Calculated properties

reaction PtO(MeCp)* → PtO* + (MeCp)* on Pt(111) / harmonic transition-state theory on optB88-vdW//rev-vdW-DF2 (remark: the same calculation in rev-vdW-DF2 missed its lab check on barriers; the barrier may be far too high, as the path may not begin at the reactant's lowest pose) / log10 of the reverse rate constant in s⁻¹ at 300 °C, per site at unit coverages 5.5
tungsten substituted for scandium at the coincidence-site-lattice (CSL) interface of Al3Sc(111) and Ru(0001), 0.87 nm² of interface per solute atom, supercell with 3:13 surface cells, rotation angle 16.1°, in-plane strains in Ru of 2.7% and 2.7% / r2SCAN meta-GGA (remark: not checked against measurements; an idealized interface, with no sites tried inside the Ru; the conductor would break within itself first) / E_seg,FS (substitutional site in bulk Al3Sc, solute on the Al3Sc fracture surface, negative if favourable) -1.15 eV
vitreous As2Se3, one HF molecule, bottleneck of one cell, d(center–nearest atom) = 2.06 Å in the unperturbed host, guest–host d_min = 2.03 Å for H···Se / transition-state theory on r2SCAN+rVV10 (remark: not checked against measurements; a learned potential made the glass; a lower path may be missing; uncertain by an order of magnitude or more; a real film may be far more permeable) / base-10 logarithm of the gas permeability of that cell in mol/(m·s·Pa) at 200 °C in the dilute limit -18.3 / base-10 logarithm of the gas permeability of that cell in mol/(m·s·Pa) at 400 °C in the dilute limit -17.3
interface model of monoclinic HfO2(001) on a-SiO2, O atom (bonded to 2 Si at 1.63 Å and 1 Hf at 2.79 Å; 4.2 Å from the defect's centre; 1.7 Å into the amorphous SiO2 from the interface) at an O vacancy (charge +2; 0.6 Å into the amorphous SiO2 from the interface) in a stack / PBEsol ΔSCF on HSE06 geometries (remark: atoms' shifts narrowly missed their lab check; one small model of the interface) / defect-induced shift in the O 1s binding energy of the same atom 2.29 eV / O 1s chemical shift due to initial-state effects, relative to the same atom in the defect-free system 1.77 eV / O 1s ΔBE, final-state part (with defect minus without, same atom) 0.52 eV
the reaction CHCHCHCHCCHCH* → CHCHCCHCCHCH* + H* on Al/Cu-terminated η2-CuAl(001) (axes b < c < a) / harmonic transition-state theory on RPBE//rev-vdW-DF2 / log10(k_1/s⁻¹), forward step, T = 200 °C 4.2 / log10(k_1/s⁻¹), forward step, T = 300 °C 5.8 / log10(k_1/s⁻¹), forward step, T = 400 °C 7.0 / log10 of the reverse rate constant in s⁻¹ at 300 °C, per site at unit coverages 3.6
O_i in a-In-Zn-O (In:Zn = 5:1), site whose relaxed q = 0 state is a peroxy group, bonds in Å: first O to Zn 1.95 and In 2.36, second O to Zn 2.12 and In 2.15 / HSE06 hybrid DFT (remark: a learned potential made the glass; not checked against measurements, and a related check on crystals missed; a single hole may be bound too weakly; one site in one model; includes a lasting rearrangement of the glass) / effective U of the defect -1.09 eV
Br adsorbed on clean InP(110), coverage 5.4 nm⁻², removal of one surface atom as PBr3(g), A = 1.47 nm² per surface cell / HSE06//r2SCAN+rVV10 (remark: not checked against measurements; a rebuilt layer, which a real surface needn't reach; an upper bound) / removal energy of the most easily removed site found, with surface species providing any ligands 3.73 eV
short-circuited CoAl(110)/wurtzite Ga0.67Sc0.33N(0001)/CoAl(110) capacitor, 8 cation planes thick, ordered alloy with zigzag chains of the rarer cation, CsCl-type CoAl strained to fit the film, abrupt single-domain model, planes numbered from the interface P points away from / r2SCAN+rVV10 (remark: not checked against measurements; the electrode is strained by up to 6.6%) / Bader charge averaged over the cations in cation plane 1 1.64 e / Bader charge averaged over the cations in cation plane 2 1.69 e / Bader charge averaged over the cations in cation plane 3 1.69 e / Bader charge averaged over the cations in cation plane 4 1.70 e / Bader charge averaged over the cations in cation plane 5 1.70 e / Bader charge averaged over the cations in cation plane 6 1.69 e
a Si vacancy with added 2 H near the interface of pseudomorphic Si0.75Ge0.25 on Si(001), 3.4 Å into the Si0.75Ge0.25 from interface 1 / r2SCAN meta-GGA (remark: one site in one model; not checked against measurements) / binding energy (positive if bound) relative to 2 separate atoms of interstitial H 8.3 Å into the Si0.75Ge0.25 (Fermi level at mid-gap of Si0.75Ge0.25) 4.14 eV / binding energy (positive if bound) relative to 2 separate atoms of interstitial H 8.3 Å into the Si0.75Ge0.25 (Fermi level at the CBM of Si0.75Ge0.25) 3.09 eV
zinc-blende GaP [F-43m], Zn on Ga's site next to interstitial H, charge -1, spin 1/2, about Cs symmetry, nucleus: Ga with 4 P at 2.37 to 2.58 Å, with the most spin / DD-PBE0 on HSE06 geometries (remark: this charge is never the stable one) / net spin within the atom's Voronoi cell 0.249 electrons
SiCl2* → SiCl* + Cl* on C-precovered, Si-terminated Mo3Si(110) (8.9 C/nm²), lateral cell area: 1.35 nm² / optB88-vdW//rev-vdW-DF2 (remark: the same calculation in rev-vdW-DF2 missed its lab check on clean surfaces' barriers; the surface itself rearranges; the layer rearranges into a higher form than its reference, and a lower one may exist; the saddle has no imaginary mode on a rigid slab; may include a further rebuilding of the surface) / E_TS − E(separately adsorbed products) 0.47 eV
amorphous gallium zinc oxide with an atomic Ga:Zn ratio of 1:2, Zn atom (bonded to 4 O; 3.32 Å from the defect) at an O vacancy (charge +2; the missing O was bonded to 1 Ga and 3 Zn; nearest metals Zn at 2.3 Å, Zn at 2.8 Å, Zn at 3.3 Å, Zn at 3.3 Å and Zn at 3.6 Å) / r2SCAN meta-GGA (remark: not checked against measurements; a learned potential made the glass; includes a lasting rearrangement of the glass; without the cell's charged background, about 0.2 eV higher per unit of positive charge; with the core hole its sign may differ) / initial-state Zn 1s core-level binding energy shift relative to the Zn average in the defect-free film 0.17 eV / initial-state contribution to the Zn 1s binding energy shift, referenced to the same atom with no defect present 0.34 eV
amorphous In-Ga-Zn-O (In:Ga:Zn = 1:2:1), O atom (bonded to 2 In and 1 Ga; 3.81 Å from the defect) at an O vacancy holding one H (charge -1; as H on metal; the missing O was bonded to 1 In and 2 Ga; nearest metals Ga at 1.9 Å, In at 2.0 Å, Ga at 2.5 Å, Zn at 2.7 Å and In at 3.1 Å) / r2SCAN meta-GGA (remark: such values missed their lab check; a learned potential made the glass; metals trap two of the electrons, and in HSE06 such forms are almost never as stable as charge +1; includes a lasting rearrangement of the glass) / ¹⁷O quadrupole coupling constant (C_Q) 5.17 MHz / asymmetry parameter η of the electric field gradient tensor 0.30
gas-phase ion-pair formation e⁻ + GeCl3(SMe) → GeCl3⁻ + SMe⁺ (rearranged) + e⁻ / CCSD(T)//ωB97X-D3(BJ) (remark: not checked against measurements) / thermochemical threshold at 0 K 7.16 eV
InGaZnO4 (R3m) with [I_O] = 7.7×10²⁰ cm⁻³ (1.56% of all O sites), separate Ga and Zn layers, neutral dopants (periodic supercell), site neighbored by 1 Ga and 3 Zn, pristine r2SCAN lattice, spin-orbit coupling excluded / LAK on r2SCAN geometries (remark: not checked against measurements) / number of free electrons per dopant atom 1
bare AlN(10-10) surface, band of the rock of CH3 bonded to N (the higher in wavenumber of 2 such; 4 modes per cell) at the reacting site after the step Hf(NMe2)4 → Hf(NMe2)3* + NMe2*, A_cell = 0.9 nm² / rev-vdW-DF2 (remark: not checked against measurements; the product may have lower forms) / integrated IR absorption intensity per cell, polarised along the surface normal 31 km/mol